r2SCAN+rVV10 predicts that the reaction Si-CH3 + H2 → Si-H + CH4 of one molecule with one Si-CH3 bond in hydrogenated amorphous silicon carbonitride (SiCN:H) with 39% H (modelled as Si36N22C28H54) (at one 1.87 Å bond picked as typical, with the attacked Si bonded to 1 H and 3 C, and the leaving C to 3 H and 1 Si at angles of 105°, 113° and 114° to the bond, in the product) (remark: the glass is a bond-switching model) has an internuclear distance r between the target silicon and the molecule's hydrogen atom that attacks it of 1.49 Å.